First-principles data

| crystal | symmetry | case | theory | remark | result |
|---|---|---|---|---|---|
| La2Ti3O9 | P-1 | holes | r2SCAN with spin–orbit coupling | - | Seebeck coefficient at 600 K and a carrier concentration of 1e+18 cm⁻³ 762 μV/K; Seebeck coefficient at 600 K and a carrier concentration of 1e+19 cm⁻³ 563 μV/K; Seebeck coefficient at 600 K and a carrier concentration of 1e+20 cm⁻³ 365 μV/K; Seebeck coefficient at 600 K and a carrier concentration of 1e+21 cm⁻³ 171 μV/K |
| RbSrCl3 | Pnma | holes | HSE06 with spin–orbit coupling | The holes are so heavy that they may hop rather than move in bands, which the calculation assumes | Seebeck coefficient at 600 K and a carrier concentration of 1e+18 cm⁻³ 836 μV/K; Seebeck coefficient at 600 K and a carrier concentration of 1e+19 cm⁻³ 638 μV/K; Seebeck coefficient at 600 K and a carrier concentration of 1e+20 cm⁻³ 440 μV/K; Seebeck coefficient at 600 K and a carrier concentration of 1e+21 cm⁻³ 250 μV/K |
| Y4Te3S4 | C2/m, No. 12 | electron transport | HSE06 with spin–orbit coupling | - | Seebeck coefficient at 600 K and a carrier concentration of 1e+18 cm⁻³ -663 μV/K; Seebeck coefficient at 600 K and a carrier concentration of 1e+19 cm⁻³ -466 μV/K; Seebeck coefficient at 600 K and a carrier concentration of 1e+20 cm⁻³ -276 μV/K; Seebeck coefficient at 600 K and a carrier concentration of 1e+21 cm⁻³ -94 μV/K |
| Sr2ScAlSe5 | Cmc21, No. 36 | electron transport | r2SCAN with spin–orbit coupling | - | Seebeck coefficient at 600 K and a carrier concentration of 1e+18 cm⁻³ -561 μV/K; Seebeck coefficient at 600 K and a carrier concentration of 1e+19 cm⁻³ -364 μV/K; Seebeck coefficient at 600 K and a carrier concentration of 1e+20 cm⁻³ -177 μV/K; Seebeck coefficient at 600 K and a carrier concentration of 1e+21 cm⁻³ -38 μV/K |
| CaYCuSe3 | Cmcm, No. 63 | electron transport | r2SCAN with spin–orbit coupling | - | Seebeck coefficient at 600 K and a carrier concentration of 1e+18 cm⁻³ -565 μV/K; Seebeck coefficient at 600 K and a carrier concentration of 1e+19 cm⁻³ -368 μV/K; Seebeck coefficient at 600 K and a carrier concentration of 1e+20 cm⁻³ -180 μV/K; Seebeck coefficient at 600 K and a carrier concentration of 1e+21 cm⁻³ -53 μV/K |
| GeSe2 | Ibam, No. 72 | holes | r2SCAN with spin–orbit coupling | The undoped crystal's own electrons and holes change the coefficient by 10 μV/K or more up to 10¹⁸ per cm³ at 900 K, and the second set's often at heavier doping and lower temperature too. Those values hang on the gap, and on giving electrons and holes the same relaxation time. r2SCAN usually makes a gap too narrow. HSE06 gives these bands a gap of 1.71 eV | Seebeck coefficient at 600 K and a carrier concentration of 1e+18 cm⁻³ 708 μV/K; Seebeck coefficient at 600 K and a carrier concentration of 1e+19 cm⁻³ 511 μV/K; Seebeck coefficient at 600 K and a carrier concentration of 1e+20 cm⁻³ 319 μV/K; Seebeck coefficient at 600 K and a carrier concentration of 1e+21 cm⁻³ 149 μV/K |
| Sr6Se5 | C2/m, No. 12 | electron transport | r2SCAN with spin–orbit coupling | The undoped crystal's own electrons and holes change the coefficient by 10 μV/K or more up to 10¹⁹ per cm³ at 600 K and up to 10²⁰ at 900 K, and the second set's often at heavier doping and lower temperature too. Those values hang on the gap, and on giving electrons and holes the same relaxation time. r2SCAN usually makes a gap too narrow. HSE06 gives these bands a gap of 0.71 eV | Seebeck coefficient at 600 K and a carrier concentration of 1e+18 cm⁻³ -347 μV/K; Seebeck coefficient at 600 K and a carrier concentration of 1e+19 cm⁻³ -365 μV/K; Seebeck coefficient at 600 K and a carrier concentration of 1e+20 cm⁻³ -221 μV/K; Seebeck coefficient at 600 K and a carrier concentration of 1e+21 cm⁻³ -62 μV/K |
| HgCdS2 | P-4m2, No. 115 | electron transport | r2SCAN with spin–orbit coupling | The undoped crystal's own electrons and holes change the coefficient by 10 μV/K or more up to 10¹⁸ per cm³ at 900 K, and the second set's often at heavier doping and lower temperature too. Those values hang on the gap, and on giving electrons and holes the same relaxation time. r2SCAN usually makes a gap too narrow. HSE06 gives these bands a gap of 1.22 eV | Seebeck coefficient at 600 K and a carrier concentration of 1e+18 cm⁻³ -282 μV/K; Seebeck coefficient at 600 K and a carrier concentration of 1e+19 cm⁻³ -120 μV/K |
| CaGe4O9 | C2, No. 5 | holes | r2SCAN with spin–orbit coupling | The holes are so heavy that they may hop rather than move in bands, which the calculation assumes | Seebeck coefficient at 600 K and a carrier concentration of 1e+18 cm⁻³ 858 μV/K; Seebeck coefficient at 600 K and a carrier concentration of 1e+19 cm⁻³ 660 μV/K; Seebeck coefficient at 600 K and a carrier concentration of 1e+20 cm⁻³ 461 μV/K; Seebeck coefficient at 600 K and a carrier concentration of 1e+21 cm⁻³ 262 μV/K |
| Mg2V2O7 | P-1, No. 2 | holes | r2SCAN with spin–orbit coupling | The holes are so heavy that they may hop rather than move in bands, which the calculation assumes | Seebeck coefficient at 600 K and a carrier concentration of 1e+18 cm⁻³ 815 μV/K; Seebeck coefficient at 600 K and a carrier concentration of 1e+19 cm⁻³ 616 μV/K; Seebeck coefficient at 600 K and a carrier concentration of 1e+20 cm⁻³ 418 μV/K; Seebeck coefficient at 600 K and a carrier concentration of 1e+21 cm⁻³ 222 μV/K |
| Bi4Ti3O12 | Cc, No. 9 | holes | HSE06 with spin–orbit coupling | - | Seebeck coefficient at 600 K and a carrier concentration of 1e+18 cm⁻³ 761 μV/K; Seebeck coefficient at 600 K and a carrier concentration of 1e+19 cm⁻³ 563 μV/K; Seebeck coefficient at 600 K and a carrier concentration of 1e+20 cm⁻³ 364 μV/K; Seebeck coefficient at 600 K and a carrier concentration of 1e+21 cm⁻³ 166 μV/K |
| HgZn3S4 | P-43m, No. 215 | electron transport | HSE06 with spin–orbit coupling | - | Seebeck coefficient at 600 K and a carrier concentration of 1e+18 cm⁻³ -364 μV/K; Seebeck coefficient at 600 K and a carrier concentration of 1e+19 cm⁻³ -178 μV/K; Seebeck coefficient at 600 K and a carrier concentration of 1e+20 cm⁻³ -56 μV/K |
| LiH3As2O7 | C2/m | electrons | r2SCAN with spin–orbit coupling | - | Seebeck coefficient at 600 K and a carrier concentration of 1e+18 cm⁻³ -507 μV/K; Seebeck coefficient at 600 K and a carrier concentration of 1e+19 cm⁻³ -311 μV/K; Seebeck coefficient at 600 K and a carrier concentration of 1e+20 cm⁻³ -135 μV/K |
| YRhTe | F-43m, No. 216 | electron transport | r2SCAN with spin–orbit coupling | The undoped crystal's own electrons and holes change the coefficient by 10 μV/K or more up to 10¹⁸ per cm³ at 600 K and up to 10¹⁹ at 900 K, and the second set's often at heavier doping and lower temperature too. Those values hang on the gap, and on giving electrons and holes the same relaxation time. r2SCAN usually makes a gap too narrow. HSE06 gives these bands a gap of 0.79 eV | Seebeck coefficient at 600 K and a carrier concentration of 1e+18 cm⁻³ -484 μV/K; Seebeck coefficient at 600 K and a carrier concentration of 1e+19 cm⁻³ -322 μV/K; Seebeck coefficient at 600 K and a carrier concentration of 1e+20 cm⁻³ -213 μV/K; Seebeck coefficient at 600 K and a carrier concentration of 1e+21 cm⁻³ -94 μV/K |
| SrSb2O4 | C2/m, No. 12 | electron transport | r2SCAN with spin–orbit coupling | - | Seebeck coefficient at 600 K and a carrier concentration of 1e+18 cm⁻³ -741 μV/K; Seebeck coefficient at 600 K and a carrier concentration of 1e+19 cm⁻³ -544 μV/K; Seebeck coefficient at 600 K and a carrier concentration of 1e+20 cm⁻³ -349 μV/K; Seebeck coefficient at 600 K and a carrier concentration of 1e+21 cm⁻³ -172 μV/K |
| Sr3AgSbO6 | R-3c, No. 167 | electron transport | HSE06 with spin–orbit coupling | - | Seebeck coefficient at 600 K and a carrier concentration of 1e+18 cm⁻³ -458 μV/K; Seebeck coefficient at 600 K and a carrier concentration of 1e+19 cm⁻³ -264 μV/K; Seebeck coefficient at 600 K and a carrier concentration of 1e+20 cm⁻³ -100 μV/K |
| Ag2AsPSe4 | P1, No. 1 | electron transport | r2SCAN with spin–orbit coupling | - | Seebeck coefficient at 600 K and a carrier concentration of 1e+18 cm⁻³ -653 μV/K; Seebeck coefficient at 600 K and a carrier concentration of 1e+19 cm⁻³ -456 μV/K; Seebeck coefficient at 600 K and a carrier concentration of 1e+20 cm⁻³ -272 μV/K; Seebeck coefficient at 600 K and a carrier concentration of 1e+21 cm⁻³ -116 μV/K |
| YAgCr2O8 | I-4 | electrons | r2SCAN with spin–orbit coupling | The undoped crystal's own electrons and holes change the coefficient by 10 μV/K or more up to 10¹⁸ per cm³ at 900 K, and the second set's often at heavier doping and lower temperature too. Those values hang on the gap, and on giving electrons and holes the same relaxation time. r2SCAN usually makes a gap too narrow. HSE06 gives these bands a gap of 2.37 eV | Seebeck coefficient at 600 K and a carrier concentration of 1e+18 cm⁻³ -674 μV/K; Seebeck coefficient at 600 K and a carrier concentration of 1e+19 cm⁻³ -476 μV/K; Seebeck coefficient at 600 K and a carrier concentration of 1e+20 cm⁻³ -280 μV/K; Seebeck coefficient at 600 K and a carrier concentration of 1e+21 cm⁻³ -101 μV/K |
| PdPtS2 | Pmmm | holes | r2SCAN with spin–orbit coupling | The undoped crystal's own electrons and holes change the coefficient by 10 μV/K or more up to 10¹⁹ per cm³ at 300 K, up to 10²⁰ at 600 K and up to 10²⁰ at 900 K, and the second set's often at heavier doping and lower temperature too. Those values hang on the gap, and on giving electrons and holes the same relaxation time. r2SCAN usually makes a gap too narrow. HSE06 gives these bands a gap of 0.96 eV | Seebeck coefficient at 600 K and a carrier concentration of 1e+18 cm⁻³ 37 μV/K; Seebeck coefficient at 600 K and a carrier concentration of 1e+19 cm⁻³ 102 μV/K; Seebeck coefficient at 600 K and a carrier concentration of 1e+20 cm⁻³ 281 μV/K; Seebeck coefficient at 600 K and a carrier concentration of 1e+21 cm⁻³ 153 μV/K |
| CsAlSiO4 | Pna21, No. 33 | electron transport | r2SCAN with spin–orbit coupling | - | Seebeck coefficient at 600 K and a carrier concentration of 1e+18 cm⁻³ -476 μV/K; Seebeck coefficient at 600 K and a carrier concentration of 1e+19 cm⁻³ -281 μV/K; Seebeck coefficient at 600 K and a carrier concentration of 1e+20 cm⁻³ -111 μV/K |
| HfGe2O6 | C2/c, No. 15 | electron transport | HSE06 with spin–orbit coupling | - | Seebeck coefficient at 600 K and a carrier concentration of 1e+18 cm⁻³ -508 μV/K; Seebeck coefficient at 600 K and a carrier concentration of 1e+19 cm⁻³ -312 μV/K; Seebeck coefficient at 600 K and a carrier concentration of 1e+20 cm⁻³ -136 μV/K; Seebeck coefficient at 600 K and a carrier concentration of 1e+21 cm⁻³ -46 μV/K |
| Y4MgSe7 | Cm, No. 8 | holes | HSE06 with spin–orbit coupling | - | Seebeck coefficient at 600 K and a carrier concentration of 1e+18 cm⁻³ 537 μV/K; Seebeck coefficient at 600 K and a carrier concentration of 1e+19 cm⁻³ 340 μV/K; Seebeck coefficient at 600 K and a carrier concentration of 1e+20 cm⁻³ 160 μV/K; Seebeck coefficient at 600 K and a carrier concentration of 1e+21 cm⁻³ 51 μV/K |
| InSb2Se | C2/m, No. 12 | electron transport | HSE06 with spin–orbit coupling | - | Seebeck coefficient at 600 K and a carrier concentration of 1e+18 cm⁻³ 1 μV/K; Seebeck coefficient at 600 K and a carrier concentration of 1e+19 cm⁻³ -155 μV/K; Seebeck coefficient at 600 K and a carrier concentration of 1e+20 cm⁻³ -164 μV/K; Seebeck coefficient at 600 K and a carrier concentration of 1e+21 cm⁻³ -69 μV/K |
| EuGe2-type BaSi2 | - | electron transport | r2SCAN with spin–orbit coupling | The undoped crystal's own electrons and holes change the coefficient by 10 μV/K or more up to 10²¹ per cm³ at 300 K, up to 10²¹ at 600 K and up to 10²¹ at 900 K, and the second set's often at heavier doping and lower temperature too. Those values hang on the overlap, and on giving electrons and holes the same relaxation time. r2SCAN can close a real gap. HSE06 gives these bands no gap | Seebeck coefficient at 600 K and a carrier concentration of 1e+18 cm⁻³ -3 μV/K; Seebeck coefficient at 600 K and a carrier concentration of 1e+19 cm⁻³ -3 μV/K; Seebeck coefficient at 600 K and a carrier concentration of 1e+20 cm⁻³ -4 μV/K; Seebeck coefficient at 600 K and a carrier concentration of 1e+21 cm⁻³ -8 μV/K |
| RbBiSiS4 | P21/c, No. 14 | holes | r2SCAN with spin–orbit coupling | - | Seebeck coefficient at 600 K and a carrier concentration of 1e+18 cm⁻³ 753 μV/K; Seebeck coefficient at 600 K and a carrier concentration of 1e+19 cm⁻³ 554 μV/K; Seebeck coefficient at 600 K and a carrier concentration of 1e+20 cm⁻³ 357 μV/K; Seebeck coefficient at 600 K and a carrier concentration of 1e+21 cm⁻³ 166 μV/K |
| Sr2InF7 | P21/c, No. 14 | electron transport | HSE06 with spin–orbit coupling | - | Seebeck coefficient at 600 K and a carrier concentration of 1e+18 cm⁻³ -512 μV/K; Seebeck coefficient at 600 K and a carrier concentration of 1e+19 cm⁻³ -316 μV/K; Seebeck coefficient at 600 K and a carrier concentration of 1e+20 cm⁻³ -140 μV/K |
| Cd4ZnO5 | I4, No. 79 | holes | HSE06 with spin–orbit coupling | - | Seebeck coefficient at 600 K and a carrier concentration of 1e+18 cm⁻³ 828 μV/K; Seebeck coefficient at 600 K and a carrier concentration of 1e+19 cm⁻³ 630 μV/K; Seebeck coefficient at 600 K and a carrier concentration of 1e+20 cm⁻³ 432 μV/K; Seebeck coefficient at 600 K and a carrier concentration of 1e+21 cm⁻³ 238 μV/K |
| CuRhSnS4 | Imma | holes | r2SCAN with spin–orbit coupling | The undoped crystal's own electrons and holes change the coefficient by 10 μV/K or more up to 10¹⁸ per cm³ at 600 K and up to 10¹⁹ at 900 K, and the second set's often at heavier doping and lower temperature too. Those values, of which some even have their sign reversed, hang on the gap, and on giving electrons and holes the same relaxation time. r2SCAN usually makes a gap too narrow. HSE06 gives these bands a gap of 1.55 eV | Seebeck coefficient at 600 K and a carrier concentration of 1e+18 cm⁻³ 687 μV/K; Seebeck coefficient at 600 K and a carrier concentration of 1e+19 cm⁻³ 501 μV/K; Seebeck coefficient at 600 K and a carrier concentration of 1e+20 cm⁻³ 309 μV/K; Seebeck coefficient at 600 K and a carrier concentration of 1e+21 cm⁻³ 152 μV/K |
| BaPtS2 | Cmcm, No. 63 | electron transport | HSE06 with spin–orbit coupling | - | Seebeck coefficient at 600 K and a carrier concentration of 1e+18 cm⁻³ -592 μV/K; Seebeck coefficient at 600 K and a carrier concentration of 1e+19 cm⁻³ -399 μV/K; Seebeck coefficient at 600 K and a carrier concentration of 1e+20 cm⁻³ -237 μV/K; Seebeck coefficient at 600 K and a carrier concentration of 1e+21 cm⁻³ -112 μV/K |
| AgNbTeO6 | P-31c, No. 163 | electron transport | r2SCAN with spin–orbit coupling | The undoped crystal's own electrons and holes change the coefficient by 10 μV/K or more up to 10¹⁹ per cm³ at 900 K, and the second set's often at heavier doping and lower temperature too. Those values hang on the gap, and on giving electrons and holes the same relaxation time. r2SCAN usually makes a gap too narrow. HSE06 gives these bands a gap of 1.99 eV | Seebeck coefficient at 600 K and a carrier concentration of 1e+18 cm⁻³ -608 μV/K; Seebeck coefficient at 600 K and a carrier concentration of 1e+19 cm⁻³ -413 μV/K; Seebeck coefficient at 600 K and a carrier concentration of 1e+20 cm⁻³ -222 μV/K; Seebeck coefficient at 600 K and a carrier concentration of 1e+21 cm⁻³ -59 μV/K |
| InGa7N8 | Cm | holes | r2SCAN with spin–orbit coupling | - | Seebeck coefficient at 600 K and a carrier concentration of 1e+18 cm⁻³ 719 μV/K; Seebeck coefficient at 600 K and a carrier concentration of 1e+19 cm⁻³ 521 μV/K; Seebeck coefficient at 600 K and a carrier concentration of 1e+20 cm⁻³ 326 μV/K; Seebeck coefficient at 600 K and a carrier concentration of 1e+21 cm⁻³ 148 μV/K |
| YSiTe3 | P-31m, No. 162 | electron transport | r2SCAN with spin–orbit coupling | The undoped crystal's own electrons and holes change the coefficient by 10 μV/K or more up to 10¹⁸ per cm³ at 900 K, and the second set's often at heavier doping and lower temperature too. Those values hang on the gap, and on giving electrons and holes the same relaxation time. r2SCAN usually makes a gap too narrow. HSE06 gives these bands a gap of 1.21 eV | Seebeck coefficient at 600 K and a carrier concentration of 1e+18 cm⁻³ -598 μV/K; Seebeck coefficient at 600 K and a carrier concentration of 1e+19 cm⁻³ -401 μV/K; Seebeck coefficient at 600 K and a carrier concentration of 1e+20 cm⁻³ -213 μV/K; Seebeck coefficient at 600 K and a carrier concentration of 1e+21 cm⁻³ -63 μV/K |